Computed values

GeSi₃C₃Sn (No. 8), +2.25% biaxial strain in the (001) plane, other dimensions held
functional: r2SCAN meta-GGA
⟨dNN⟩: 1.997 Å
shortest bond length from Si to its first coordination sphere: 1.896 Å
distance from silicon to the furthest atom in its first coordination sphere: 2.005 Å

CoPt3Ni2 (C2/m), +1.5% biaxial strain in the (001) plane, other dimensions held
functional: DFT (PBEsol)
⟨dNN⟩: 2.628 Å
shortest bond length from Pt to its first coordination sphere: 2.620 Å
distance from platinum to the furthest atom in its first coordination sphere: 2.714 Å

HfTiSe₂Te₂ (No. 156), -1.5% biaxial strain in the (0001) plane, other dimensions held
functional: r2SCAN+D3(BJ)
⟨dNN⟩: 2.664 Å
shortest bond length from Se to its first coordination sphere: 2.542 Å
distance from selenium to the furthest atom in its first coordination sphere: 2.628 Å

Cu₂InAlO₄ (copper indium aluminum oxide) (No. 44), +1% biaxial strain in the (100) plane, other dimensions held
functional: DFT (PBE)
⟨dNN⟩: 1.928 Å
shortest bond length from Al to its first coordination sphere: 1.940 Å
distance from aluminum to the furthest atom in its first coordination sphere: 2.015 Å

graphite (C) (No. 194), +1% biaxial strain in the (0001) plane, other dimensions held
functional: r2SCAN+rVV10
⟨dNN⟩: 1.433 Å
shortest bond length from C to its first coordination sphere: 1.433 Å
distance from carbon to the furthest atom in its first coordination sphere: 1.433 Å

Li2TaNbO6 (R3), +2.25% biaxial strain in the (0001) plane, other dimensions held
functional: DFT (PBE)
⟨dNN⟩: 1.962 Å
shortest bond length from O to its first coordination sphere: 1.903 Å
distance from oxygen to the furthest atom in its first coordination sphere: 2.322 Å

In₃PAsSb (No. 8), +3% uniaxial strain along [100], other dimensions held
functional: r2SCAN meta-GGA
⟨dNN⟩: 2.648 Å
shortest bond length from P to its first coordination sphere: 2.592 Å
distance from phosphorus to the furthest atom in its first coordination sphere: 2.620 Å

Ge₂C (No. 156), at 2 GPa
functional: DFT (PBEsol)
remark: doubtful: the k-mesh, or the interpolation on it, may be too coarse
⟨dNN⟩: 2.089 Å
distance from germanium to the furthest atom in its first coordination sphere: 2.769 Å

TaWS4 (P-6m2), +1% biaxial strain in the (0001) plane, other dimensions held
functional: PBE+D3(BJ)
⟨dNN⟩: 2.444 Å
shortest bond length from Ta to its first coordination sphere: 2.458 Å
distance from tantalum to the furthest atom in its first coordination sphere: 2.458 Å

CoTi intermetallic (No. 221), on the lattice of CoAl
functional: DFT (PBEsol)
⟨dNN⟩: 2.444 Å
avg. NN distance at the Ti site (8 neighbors): 2.444 Å

TiHf₂O₆ (titanium hafnium oxide) (No. 21), +2.4% shear strain between [100] and [010]
functional: DFT (PBEsol)
⟨dNN⟩: 1.864 Å
shortest bond length from O to its first coordination sphere: 1.804 Å
distance from oxygen to the furthest atom in its first coordination sphere: 1.945 Å

W2GeSiO8 (Cmmm), on the lattice of Hf2GeSiO8
functional: DFT (PBEsol)
⟨dNN⟩: 1.861 Å
avg. NN distance at the W site (6 neighbors): 2.048 Å

WTi₄C₅ (tungsten titanium carbide) (No. 166), +3% biaxial strain in the (10-10) plane, other dimensions held
functional: DFT (PBE)
⟨dNN⟩: 2.183 Å
shortest bond length from W to its first coordination sphere: 2.190 Å
distance from tungsten to the furthest atom in its first coordination sphere: 2.216 Å

GeSnO₄ (No. 65), on the lattice of HfSnO4
functional: DFT-LDA
⟨dNN⟩: 2.018 Å
avg. NN distance at the Ge site (6 neighbors): 2.000 Å

BaSrGa₄Te₈ (barium strontium gallium telluride) (No. 5), +1.5% uniaxial strain along [001], other dimensions held
functional: DFT (PBEsol)
⟨dNN⟩: 2.763 Å
shortest bond length from Ga to its first coordination sphere: 2.645 Å
distance from gallium to the furthest atom in its first coordination sphere: 2.659 Å

ZrTiO₄ (zirconium titanium oxide) (No. 12), +1.5% biaxial strain in the (010) plane, other dimensions held
functional: DFT (PBEsol)
⟨dNN⟩: 1.918 Å
shortest bond length from O to its first coordination sphere: 1.758 Å
distance from oxygen to the furthest atom in its first coordination sphere: 2.225 Å

Cu₂BaO₂ (copper barium oxide) (No. 15), on the lattice of Cu2PbO2
functional: DFT (PBEsol)
⟨dNN⟩: 1.918 Å
avg. NN distance at the Ba site (4 neighbors): 2.504 Å

CaZnAsI (No. 25), on the lattice of SrZnAsI
functional: DFT (PBEsol)
⟨dNN⟩: 2.680 Å
avg. NN distance at the Ca site (4 neighbors): 2.989 Å

Ta₃Nb₅N₈ (tantalum niobium nitride) (No. 156), -2.4% biaxial strain in the (0001) plane, other dimensions held
functional: r2SCAN meta-GGA
⟨dNN⟩: 2.196 Å
shortest bond length from Ta to its first coordination sphere: 2.193 Å
distance from tantalum to the furthest atom in its first coordination sphere: 2.202 Å

Ti6NbN7 (R-3m), -2.25% uniaxial strain along [0001], other dimensions held
functional: DFT (PBE)
⟨dNN⟩: 2.113 Å
shortest bond length from Ti to its first coordination sphere: 2.097 Å
distance from titanium to the furthest atom in its first coordination sphere: 2.115 Å

In₃AlO₆ (indium aluminum oxide) (No. 8), on the lattice of Ga3AlO6
functional: DFT (PBEsol)
⟨dNN⟩: 1.930 Å
mean first-shell distance at the In site: 2.068 Å

Sc₂YAlN₄ (scandium yttrium aluminum nitride) (No. 12), on the lattice of Sc2InAlN4
functional: DFT (PBE)
⟨dNN⟩: 2.167 Å
avg. NN distance at the Y site (6 neighbors): 2.305 Å

HgInAlTe₄ (mercury indium aluminum telluride) (No. 82), +2.4% uniaxial strain along [110], other dimensions held
functional: DFT (PBEsol)
⟨dNN⟩: 2.695 Å
shortest bond length from Te to its first coordination sphere: 2.639 Å
distance from tellurium to the furthest atom in its first coordination sphere: 2.849 Å

TiNbMo₂ intermetallic (No. 44), -2.25% biaxial strain in the (001) plane, other dimensions held
functional: DFT (PBE)
⟨dNN⟩: 2.685 Å
shortest bond length from Ti to its first coordination sphere: 2.688 Å
distance from titanium to the furthest atom in its first coordination sphere: 3.158 Å

Y2Sc2GaN5 (C2/m), on the lattice of Y2Sc2InN5
functional: r2SCAN meta-GGA
⟨dNN⟩: 2.226 Å
avg. NN distance at the Ga site (6 neighbors): 2.321 Å

Ti2HfCN2 (P3m1), +2.4% biaxial strain in the (0001) plane, other dimensions held
functional: DFT (PBEsol)
⟨dNN⟩: 2.188 Å
shortest bond length from C to its first coordination sphere: 2.195 Å
distance from carbon to the furthest atom in its first coordination sphere: 2.245 Å

CoNi₂Ge₆ (cobalt nickel germanide) (No. 139), on the lattice of CoNi2Si6
functional: DFT (PBE)
⟨dNN⟩: 2.329 Å
mean first-shell distance at the Ge site: 2.516 Å

V₂Se₃Te, nanosheet, on the lattice of Mo2Se3Te
functional: DFT (PBE)
⟨dNN⟩: 2.529 Å
thickness between the outermost atoms: 3.455 Å
avg. NN distance at the V site (6 neighbors): 2.553 Å

tetragonal BaTiO3 (P4mm), +1.5% biaxial strain in the (001) plane, other dimensions held
functional: DFT (PBEsol)
⟨dNN⟩: 2.101 Å
shortest bond length from O to its first coordination sphere: 1.841 Å
distance from oxygen to the furthest atom in its first coordination sphere: 2.014 Å

WSb (tungsten antimonide) (No. 194), on the lattice of CrSb
functional: DFT (PBEsol)
⟨dNN⟩: 2.704 Å
avg. NN distance at the W site (8 neighbors): 2.751 Å

Mo2SSe3, sheet
functional: r2SCAN meta-GGA
⟨dNN⟩: 2.468 Å
thickness between the outermost atoms: 3.364 Å
a: 3.285 Å
unit cell dimension b: 5.685 Å
avg. NN distance at the Mo site (6 neighbors): 2.501 Å

BaPbZr₂O₆ (barium lead zirconium oxide) (No. 25), +3% uniaxial strain along [001]
functional: DFT-LDA
remark: doubtful
⟨dNN⟩: 2.141 Å